Computed values

compound	system	method	remark	result
rock-salt TiN(001) / C11b MoSi2(110) junction	written bottom/top, 12:6 surface unit cells matched, mismatch strain up to 2%, each crystal twisted by 3° from the previous one (close-packed rows)	r²SCAN	an idealized interface	interlayer spacing (between the lower TiN and the upper MoSi2) 2.56 Å; shortest N-Si distance (between the lower TiN and the upper MoSi2) 2.69 Å; shortest N-Mo distance (between the lower TiN and the upper MoSi2) 2.42 Å; shortest Ti-Si distance (between the lower TiN and the upper MoSi2) 2.66 Å; shortest Ti-Mo distance (between the lower TiN and the upper MoSi2) 2.79 Å
bcc Mo(110) / L12 Al3Li(111) junction	stack given from the bottom up, 12/3 in-plane cell matching, maximum strain 2.5%, parallel close-packed rows	r²SCAN	an idealized interface	interlayer spacing (between the lower Mo and the upper Al3Li) 2.18 Å; shortest Mo-Li distance (between the lower Mo and the upper Al3Li) 2.69 Å; shortest Mo-Al distance (between the lower Mo and the upper Al3Li) 2.61 Å
RhAl(110) (CsCl-type) / TiN(111) (rock-salt, 7 atomic layers, Ti-terminated) / RhAl(110) (CsCl-type) stack	layers given from bottom to top, coincidence supercell of 6:10:6 surface cells, strain ≤ 1.7%, close-packed directions rotated by 19° then 19° from one crystal to the next	r²SCAN	an idealized interface	interlayer spacing (between the TiN and the upper RhAl) 2.37 Å; shortest N-Al distance (between the TiN and the upper RhAl) 3.56 Å; shortest N-Rh distance (between the TiN and the upper RhAl) 3.54 Å; shortest Ti-Al distance (between the TiN and the upper RhAl) 2.65 Å; shortest Ti-Rh distance (between the TiN and the upper RhAl) 2.46 Å
W/TiN/W via interface, bcc W(110) on both sides, with 11 atomic planes of N-terminated rock-salt TiN(111)	layers bottom-up, 10:9:10 surface cells, max. strain 1.3%, close-packed directions parallel	r²SCAN	an idealized interface	interlayer spacing (between the lower W and the TiN) 1.25 Å; shortest W-N distance (between the lower W and the TiN) 2.08 Å; shortest W-Ti distance (between the lower W and the TiN) 2.95 Å
fcc Cu(001) / bcc Mo(001) junction	written bottom/top, 8:5 surface unit cells matched, mismatch strain up to 0.8%, each crystal twisted by 18° from the previous one (close-packed rows)	r²SCAN	an idealized interface	interlayer spacing (between the lower Cu and the upper Mo) 1.17 Å; shortest Cu-Mo distance (between the lower Cu and the upper Mo) 2.50 Å
B20 CoSi(001) / 4 atomic planes of bcc Ta(110) / B20 CoSi(001) junction	layers given from bottom to top, coincidence supercell of 5:12:5 surface cells, strain ≤ 3.2%, close-packed directions rotated by 8° then 8° from one crystal to the next	r²SCAN	an idealized interface	interlayer spacing (between the Ta and the upper CoSi) 2.42 Å; shortest Ta-Si distance (between the Ta and the upper CoSi) 2.44 Å; shortest Ta-Co distance (between the Ta and the upper CoSi) 2.34 Å
the hcp Ru(0001) / 11 atomic planes of N-terminated rock-salt TiN(111) / hcp Ru(0001) junction	listed from the bottom up, matched at 9:7:9 surface cells, strained by up to 1.6%, each crystal's close-packed rows turned from the last one's by 19° then 19°	r²SCAN	an idealized interface	interlayer spacing (between the lower Ru and the TiN) 1.77 Å; shortest Ru-N distance (between the lower Ru and the TiN) 2.00 Å; shortest Ru-Ti distance (between the lower Ru and the TiN) 2.83 Å
the MnP-type NiSi(010) / 4 atomic planes of hcp Ti(0001) / bcc W(110) junction	listed from the bottom up, matched at 3:12:13 surface cells, strained by up to 2.9%, each crystal's close-packed rows turned from the last one's by 13° then 0°	r²SCAN	an idealized interface	interlayer spacing (between the Ti and the upper W) 2.33 Å; shortest Ti-W distance (between the Ti and the upper W) 2.68 Å
hcp Ru(0001) / P-3m1 Pt2Al3(11-20) junction	stack given from the bottom up, 12/2 in-plane cell matching, maximum strain 2.1%, parallel close-packed rows	r²SCAN	an idealized interface	interlayer spacing (between the lower Ru and the upper Pt2Al3) 2.25 Å; shortest Ru-Al distance (between the lower Ru and the upper Pt2Al3) 2.54 Å; shortest Ru-Pt distance (between the lower Ru and the upper Pt2Al3) 2.68 Å
fcc Cu(111) / 1 atomic plane of hcp Ru(0001) / fcc Cu(111) junction	stack listed bottom to top, 13:12:13 surface unit cells, maximum strain 1.8%, twist between close-packed rows of successive crystals 16° then 16°, leads aligned	r²SCAN	an idealized interface; a layer is distorted or partly rebuilt; a lower structure may exist	interlayer spacing (between the Ru and the upper Cu) 2.18 Å; shortest Ru-Cu distance (between the Ru and the upper Cu) 2.57 Å
hcp Ru(0001) / 7 atomic planes of Ta-terminated WC-type TaN(0001) / hcp Ru(0001) junction	layers given from bottom to top, coincidence supercell of 16:13:16 surface cells, strain ≤ 1.4%, close-packed directions rotated by 14° then 14° from one crystal to the next	r²SCAN	an idealized interface	interlayer spacing (between the TaN and the upper Ru) 2.30 Å; shortest N-Ru distance (between the TaN and the upper Ru) 3.75 Å; shortest Ta-Ru distance (between the TaN and the upper Ru) 2.50 Å
fcc Ir(111) / Pd3Si-terminated Fe2P-type Pd2Si(0001) junction	written bottom/top, 16:3 surface unit cells matched, mismatch strain up to 1.5%, each crystal twisted by 21° from the previous one (close-packed rows)	r²SCAN	an idealized interface	interlayer spacing (between the lower Ir and the upper Pd2Si) 2.22 Å; shortest Ir-Si distance (between the lower Ir and the upper Pd2Si) 2.27 Å; shortest Ir-Pd distance (between the lower Ir and the upper Pd2Si) 2.65 Å
RuAl(110) (CsCl-type) / TiN(111) (rock-salt, 11 atomic layers, N-terminated) / RuAl(110) (CsCl-type) stack	layers given from bottom to top, coincidence supercell of 6:10:6 surface cells, strain ≤ 1.6%, close-packed directions rotated by 19° then 19° from one crystal to the next	r²SCAN	an idealized interface	interlayer spacing (between the lower RuAl and the TiN) 1.65 Å; shortest Al-N distance (between the lower RuAl and the TiN) 1.89 Å; shortest Al-Ti distance (between the lower RuAl and the TiN) 2.81 Å; shortest Ru-N distance (between the lower RuAl and the TiN) 1.94 Å; shortest Ru-Ti distance (between the lower RuAl and the TiN) 2.67 Å
bcc Mo(110) / D023 Al3Zr(114) junction	written bottom/top, 16:2 surface unit cells matched, mismatch strain up to 1.9%, each crystal twisted by 15° from the previous one (close-packed rows)	r²SCAN	an idealized interface	interlayer spacing (between the lower Mo and the upper Al3Zr) 2.22 Å; shortest Mo-Al distance (between the lower Mo and the upper Al3Zr) 2.55 Å; shortest Mo-Zr distance (between the lower Mo and the upper Al3Zr) 2.84 Å
fcc Cu(111) / D513 Ni2Al3(11-20) junction	stack given from the bottom up, 12/2 in-plane cell matching, maximum strain 2.8%, parallel close-packed rows	r²SCAN	an idealized interface	interlayer spacing (between the lower Cu and the upper Ni2Al3) 2.07 Å; shortest Cu-Al distance (between the lower Cu and the upper Ni2Al3) 2.42 Å; shortest Cu-Ni distance (between the lower Cu and the upper Ni2Al3) 2.44 Å
hcp Ru(0001) / Pnma Rh2Si(010) junction	written bottom/top, 12:2 surface unit cells matched, mismatch strain up to 2.4%, each crystal twisted by 3° from the previous one (close-packed rows)	r²SCAN	an idealized interface	interlayer spacing (between the lower Ru and the upper Rh2Si) 2.19 Å; shortest Ru-Si distance (between the lower Ru and the upper Rh2Si) 2.46 Å; shortest Ru-Rh distance (between the lower Ru and the upper Rh2Si) 2.54 Å
fcc copper (111) junction with a 3-atomic-plane Ta-terminated rock-salt TaN(111) liner	bottom/middle/top, surface cell ratio 13:9:13, ε_max = 1.5%, in-plane rotation of close-packed rows between adjacent crystals 14° (lower interface), 14° (upper interface), twin-related leads	r²SCAN	an idealized interface	interlayer spacing (between the lower Cu and the TaN) 2.20 Å; shortest Cu-N distance (between the lower Cu and the TaN) 3.45 Å; shortest Cu-Ta distance (between the lower Cu and the TaN) 2.47 Å
bcc Mo(110) / 4 atomic planes of hcp Ti(0001) / fcc Cu(111) junction	layers given from bottom to top, coincidence supercell of 10:9:12 surface cells, strain ≤ 1.9%, close-packed directions rotated by 0° then 29° from one crystal to the next	r²SCAN	an idealized interface	interlayer spacing (between the Ti and the upper Cu) 2.25 Å; shortest Ti-Cu distance (between the Ti and the upper Cu) 2.48 Å
fcc Cu(111) / fluorite AuAl2(110) junction	written bottom/top, 14:3 surface unit cells matched, mismatch strain up to 1.5%, each crystal twisted by 4° from the previous one (close-packed rows)	r²SCAN	an idealized interface	interlayer spacing (between the lower Cu and the upper AuAl2) 2.16 Å; shortest Cu-Al distance (between the lower Cu and the upper AuAl2) 2.48 Å; shortest Cu-Au distance (between the lower Cu and the upper AuAl2) 2.61 Å
fcc Ir(111) / D022 Al3Ti(112) junction	written bottom/top, 13:3 surface unit cells matched, mismatch strain up to 2.3%, each crystal twisted by 21° from the previous one (close-packed rows)	r²SCAN	an idealized interface	interlayer spacing (between the lower Ir and the upper Al3Ti) 2.18 Å; shortest Ir-Al distance (between the lower Ir and the upper Al3Ti) 2.43 Å; shortest Ir-Ti distance (between the lower Ir and the upper Al3Ti) 2.39 Å
fcc Cu(111)/HfN(001)/fcc Cu(111) junction with 4 atomic layers of rock-salt HfN	layer sequence from the bottom, lattice-matched with 15:8:15 surface cells, maximum strain of 1.8%, close-packed rows unrotated, leads aligned with each other	r²SCAN	an idealized interface	interlayer spacing (between the lower Cu and the HfN) 2.64 Å; shortest Cu-N distance (between the lower Cu and the HfN) 2.35 Å; shortest Cu-Hf distance (between the lower Cu and the HfN) 2.69 Å
bcc Ta(110) / Al-terminated θ-CuAl2(110) junction	written bottom/top, 10:4 surface unit cells matched, mismatch strain up to 1.4%, each crystal twisted by 3° from the previous one (close-packed rows)	r²SCAN	an idealized interface; a lower structure may exist	interlayer spacing (between the lower Ta and the upper CuAl2) 2.06 Å; shortest Ta-Al distance (between the lower Ta and the upper CuAl2) 2.65 Å; shortest Ta-Cu distance (between the lower Ta and the upper CuAl2) 2.49 Å
bcc Mo(110) / 3 atomic planes of N-terminated rock-salt TiN(111) / hcp Ru(0001) junction	layers given from bottom to top, coincidence supercell of 14:12:15 surface cells, strain ≤ 3.8%, close-packed directions rotated by 0° then 19° from one crystal to the next	r²SCAN	an idealized interface	interlayer spacing (between the TiN and the upper Ru) 1.79 Å; shortest N-Ru distance (between the TiN and the upper Ru) 1.99 Å; shortest Ti-Ru distance (between the TiN and the upper Ru) 2.85 Å
fcc rhodium (111) junction with a 3-atomic-plane Ta-terminated rock-salt TaN(111) liner	bottom/middle/top, surface cell ratio 4:3:4, ε_max = 0.1%, in-plane rotation of close-packed rows between adjacent crystals 30° (lower interface), 30° (upper interface), twin-related leads	r²SCAN	an idealized interface	interlayer spacing (between the TaN and the upper Rh) 2.16 Å; shortest N-Rh distance (between the TaN and the upper Rh) 3.52 Å; shortest Ta-Rh distance (between the TaN and the upper Rh) 2.41 Å